When LaPdAl2Ge in I4mm is calculated with DFT (r2SCAN), the number of electrons in occupied 5d states per La atom is 2.2, the occupied La 5d band centre relative to EF is -2.57 eV, the number of electrons in occupied 4f states per La atom is 0.2, the occupied La 4f band centre relative to EF is -1.93 eV, the number of electrons in occupied 4d states per Pd atom is 9.3 and the occupied Pd 4d band centre relative to EF is -4.10 eV.
We ran r²SCAN+rVV10 on LiTl2CdCl5 in Cmc21 and found that its number of electrons in occupied 6s states per Tl atom is 1.9, its centre of gravity of the occupied Tl 6s states with respect to the top of the valence band is -3.19 eV, its number of electrons in occupied 6p states per Tl atom is 0.8, its number of electrons in occupied 4d states per Cd atom is 10, its centre of gravity of the occupied Cd 4d states with respect to the top of the valence band is -7.59 eV and its number of electrons in occupied 3p states per Cl atom is 5.6.